DFT results

At the r2SCAN meta-GGA level, the (100) facet of triclinic GaO12Ti3Tl9 [P1] shows a surface energy of 0.17 J/m².
At the r2SCAN meta-GGA level, the (110) surface of K10NaLa9H2O18 [C2/m] shows a surface energy of 0.69 J/m².
At the r2SCAN meta-GGA level, the (20-1) facet of monoclinic CN3Ti6 [P21/m] shows a surface energy of 1.79 J/m².
At the r²SCAN+rVV10 level, the (11-2) facet of triclinic Br2Cl4K2PbSn [P1] shows a surface energy of 0.24 J/m².
According to r2SCAN meta-GGA, the (10-17) facet of rhombohedral InLiO2 [R-3m] has a surface energy of 0.86 J/m².
According to r2SCAN meta-GGA, the (112) surface of Al2CS [I-42d] (remark: may be polar) has a surface energy of 2.19 J/m².
At the r2SCAN meta-GGA level, the (110) facet of tetragonal AlCs3Cu2S8Sn2 [P422] (remark: may be polar) shows a surface energy of 0.55 J/m².
According to r2SCAN meta-GGA, the (10-14) facet of rhombohedral C2NbTa [R-3m] has a surface energy of 1.62 J/m².
According to r2SCAN meta-GGA, the (110) facet of tetragonal Cu9Si4Sr [I4/mcm] has a surface energy of 1.55 J/m².
According to r2SCAN meta-GGA, the (201) facet of monoclinic GeS4Y4 [C2/m] has a surface energy of 0.65 J/m².
According to r²SCAN+U+rVV10, the (411) facet of monoclinic Cu5Ga5N2O10 [P2/m] has a surface energy of 1.58 J/m².
At the r2SCAN meta-GGA level, the (111) facet of cubic Be3Mo2Si [P4332] shows a surface energy of 2.44 J/m².
At the r2SCAN meta-GGA level, the (110) facet of triclinic Al15IrO40Ti8 [P1] shows a surface energy of 1.34 J/m².
According to r2SCAN meta-GGA, the (111) facet of monoclinic O4Tl2W [C2] has a surface energy of 0.19 J/m².
According to r²SCAN+rVV10, the (10-1) surface of K3SbO4 [P-1] has a surface energy of 0.51 J/m².
At the r2SCAN meta-GGA level, the (10-12) facet of hexagonal BaO3Tc (remark: perhaps lowered by a distortion) shows a surface energy of 1.37 J/m².
According to r2SCAN meta-GGA, the (110) facet of tetragonal Co8Mn [I4/mmm] has a surface energy of 2.33 J/m².
At the r2SCAN meta-GGA level, the (310) facet of cubic GeS16Zn15 [I-43m] (remark: perhaps lowered by a distortion) shows a surface energy of 0.87 J/m².
At the r2SCAN meta-GGA level, the (0001) surface of K2Mo9N12 [P-31m] shows a surface energy of 0.49 J/m².
According to r2SCAN meta-GGA, the (001) facet of triclinic AuBGe30Ni24Pt7Si [P1] (no spin) has a surface energy of 1.27 J/m².
According to r²SCAN+rVV10, the (10-10) facet of hexagonal Bi3Sc3Zr2 [P63/mcm] has a surface energy of 1.18 J/m².
At the r²SCAN+rVV10 level, the (0001) facet of rhombohedral LiPd2ScTe2 [R-3m] shows a surface energy of 0.49 J/m².
At the r2SCAN meta-GGA level, the (131) facet of orthorhombic LaNiSi2 [Cmcm] (no spin) shows a surface energy of 1.26 J/m².
At the DFT (PBEsol) level, the (021) surface of Sm4Re3Al5 [C2221] shows a surface energy of 1.61 J/m².
According to r2SCAN meta-GGA, the (110) facet of orthorhombic Co4Fe5Si [Cmmm] has a surface energy of 2.76 J/m².
At the r2SCAN meta-GGA level, the (110) surface of Na2Ba3Sr3Ca2B6N12 [P-1] shows a surface energy of 1.03 J/m².
According to r2SCAN meta-GGA, the (120) surface of Ta5W4C10 [P-1] has a surface energy of 1.58 J/m².
At the r2SCAN meta-GGA level, the (010) facet of orthorhombic Ba2CeO4 [Pbam] shows a surface energy of 0.80 J/m².
According to r2SCAN meta-GGA, the (111) facet of orthorhombic O6Sr3Zr2 [Cmc21] has a surface energy of 0.97 J/m².
According to r2SCAN meta-GGA, the (0001) facet of trigonal BaCuLiMg2P4Sr2 [P3] has a surface energy of 0.78 J/m².
At the r2SCAN meta-GGA level, the (0001) surface of TaMoSi2N5 [P3m1] shows a surface energy of 0.06 J/m².
According to r2SCAN meta-GGA, the (001) facet of tetragonal Ge10Rh4Y5 [P4/mbm] has a surface energy of 1.47 J/m².